Computed values

Compound & Space group & Method & Result \\
\hline
tungsten iron phosphide WFeP & No. 62 & r2SCAN & field gradient Vzz (W) -14.2 ×10²¹ V/m²; field gradient's asymmetry (W) 0.12; field gradient Vzz (Fe) -1.06 ×10²¹ V/m²; field gradient's asymmetry (Fe) 0.22; field gradient Vzz (P) 0.98 ×10²¹ V/m²; field gradient's asymmetry (P) 0.60 \\
CuMgF5 & P21/c & r2SCAN & electron mass (at 3° from c) 3.0 m_e; electron mass (at 3° from the normal to the bc plane) 45 m_e \\
Rb6AuH3Cl2 & C2/m & r2SCAN+rVV10 & energy above hull 37 meV/atom; cohesive energy 2.44 eV/atom; density 3.43 g/cm³; formation energy with spin-orbit coupling -0.895 eV/atom \\
CdCe₂N₂Se₂ & No. 137 & r2SCAN & mean Bader charge (Ce) 2.02 e; mean Bader charge (Cd) 0.77 e; mean Bader charge (N) -1.40 e; mean Bader charge (Se) -1.01 e \\
magnesium niobium platinum antimonide Mg₂NbPt₃Sb₃ & No. 9 & r2SCAN & nearest neighbours (Nb–Pt) 2.61 Å; nearest neighbours (Pt–Sb) 2.70 Å; nearest neighbours (Mg–Pt) 2.74 Å \\
BiEu₂BaNa₃Sb₂ & No. 38 & r2SCAN+rVV10 & volume 32.1 Å³/atom \\
intermetallic Sc₄Ni₂Zn₅ & No. 10 & r2SCAN & plasma frequency 3.64 eV; rms Fermi velocity 3.88 ×10⁵ m/s; resistivity times mean free path 16.0 ×10⁻¹⁶ Ω m²; lowest plasma frequency 2.98 eV; highest plasma frequency 4.33 eV; resistivity times mean free path along best axis 12.7 ×10⁻¹⁶ Ω m² \\
intermetallic Pd₄Pt₅Al₄ & No. 87 & r2SCAN & plasma frequency 3.92 eV; rms Fermi velocity 4.88 ×10⁵ m/s; resistivity times mean free path 17.8 ×10⁻¹⁶ Ω m²; lowest plasma frequency 3.49 eV; highest plasma frequency 4.12 eV; resistivity times mean free path along best axis 17.3 ×10⁻¹⁶ Ω m² \\
Ba2Pd3AuSb4 & P-4m2 & r2SCAN+rVV10 & volume 24.6 Å³/atom \\
lanthanum tin germanide La₁₂SnGe₅ & No. 71 & r2SCAN & energy of formation -0.69 eV/atom \\
C7H10N2O & Pca21 & r2SCAN+rVV10 shifted to the HSE06 gap & refractive index at long wavelengths 1.75; electronic permittivity 3.06; refractive index at 589 nm 1.79; birefringence at long wavelengths 0.223; birefringence at 589 nm 0.260; Abbe number 22 \\
Sc₃BC₃ & No. 63 & r2SCAN & field gradient Vzz (B) -3.30 ×10²¹ V/m²; field gradient's asymmetry (B) 0.03; quadrupole coupling size (B) 3.24 MHz; highest NQR line (B) 1.62 MHz \\
Cs3Ag2F9 & P-3m1 & r2SCAN & volume 19.2 Å³/atom \\
cobalt vanadium oxide CoV₅O₁₂ & No. 1 & r2SCAN+U & mean electron mass 6.00 m_e \\
gold tin telluride Au₂SnTe & No. 11 & r2SCAN+rVV10 & mean Bader basin volume (Au) 23.5 Å³; mean Bader basin volume (Sn) 20.6 Å³; mean Bader basin volume (Te) 27.5 Å³ \\
intermetallic CaTi₄Rh₅ & No. 123 & r2SCAN & interband ε2 (3 eV) 19; interband ε2 (5 eV) 11 \\
SrMgRh & P-62m & r2SCAN & wavelength (dip in reflectance) 540 nm; reflectance (dip in reflectance) 52 % \\
Ba3Sr5MnTi7O24 & Cm & r2SCAN+U & electron mass (at 4° from a) 2.2 m_e; electron mass (along b) 2.6 m_e; electron mass (at 4° from the normal to the ab plane) 7.3 m_e \\
intermetallic Ti₅RuRh₄ & No. 123 & r2SCAN & wavelength (dip in reflectance) 670 nm; reflectance (dip in reflectance) 44 % \\
titanium zinc carbide Ti₂ZnC & No. 194 & r2SCAN & quadrupole coupling size (Zn) 31.9 MHz; highest NQR line (Zn) 9.58 MHz; field gradient Vzz (C) 0.19 ×10²¹ V/m²; field gradient's asymmetry (C) 0.00 \\
KZnMoF6 & Imma & r2SCAN+U & largest spin moment within a sphere 1.74 μB; mean spin splitting in the top 1 eV of filled states 0.016 eV; mean spin splitting in the bottom 1 eV of empty states 0.023 eV; best other order less best altermagnet 0.0 meV per magnetic atom \\
intermetallic YPd₂Cu₂Ag & No. 44 & r2SCAN & interband ε2 (0.5 eV) 23; interband ε2 (0.75 eV) 36; interband ε2 (1 eV) 50; interband ε2 (1.25 eV) 43; interband ε2 (1.5 eV) 31; interband ε2 (2 eV) 21 \\
Tb2MnGa6 & Fm-3m & r2SCAN & permittivity at 633 nm (ε1) 6.2; permittivity at 633 nm (ε2) 26 \\
yttrium platinum silicide Y₂Pt₂Si₃ & No. 63 & r2SCAN & states at the Fermi level 0.35 per eV per atom \\
intermetallic PdAg₂Zn₉ & No. 2 & r2SCAN & mean Bader basin volume (Pd) 17.6 Å³; mean Bader basin volume (Ag) 17.4 Å³; mean Bader basin volume (Zn) 13.5 Å³ \\
Pd4Cu2Al & P1 & r2SCAN & states at the Fermi level 0.32 per eV per atom \\
calcium manganese oxide CaMn₂O₄ & No. 88 & r2SCAN+U & electron density of states mass 4.0 m_e; effective density of conduction states at 300 K 2e+20 per cm³; distance to the next conduction band of its spin 0.00 eV; distance to the conduction bottom of the other spin 0.78 eV; hole mass 2.5 m_e; hole density of states mass 2.3 m_e \\
intermetallic Mg₅Ga₃ & No. 69 & r2SCAN & states at the Fermi level per eV per atom of its element (Ga 4s) 0.075; states at the Fermi level per eV per atom of its element (Ga 4p) 0.48 \\
intermetallic RuRh₇Pt₄ & No. 164 & r2SCAN & states at Fermi level with spin-orbit coupling 1.34 per eV per atom; cohesive energy with spin-orbit coupling 5.30 eV/atom \\
intermetallic LuScIn & No. 194 & r2SCAN & mean Bader charge (Lu) 1.03 e; mean Bader charge (Sc) 1.26 e; mean Bader charge (In) -2.29 e \\
Sc2Ta4In3C3 & C2/c & r2SCAN & states at the Fermi level per eV per atom of its element (Sc 3d) 0.54; states at the Fermi level per eV per atom of its element (Ta 5d) 0.67; states at the Fermi level per eV per atom of its element (In 5s) 0.024; states at the Fermi level per eV per atom of its element (In 5p) 0.15; states at the Fermi level per eV per atom of its element (C 2p) 0.052 \\
barium platinum copper germanide Ba₂Pt₄CuGe₃ & No. 115 & r2SCAN & electrons per atom (filled shells, Ge 4s) 1.6; band centre from the Fermi level (filled shells, Ge 4s) -8.80 eV; electrons per atom (filled shells, Ge 4p) 3.0; band centre from the Fermi level (filled shells, Ge 4p) -3.56 eV \\